At the rMS-RPBEl level, the (11-20) surface of rhombohedral Al4 Cu1 Ni2 (R-3m) (thickness t = 10.1 Å) shows a density of states within about 0.2 eV of the Fermi level of 0.363 states/eV per atom.
According to r2SCAN, the (001) surface of V11Ru (Immm) (6.2 Å film) has a density of states within about 0.2 eV of the Fermi level of 1.377 states/eV per atom.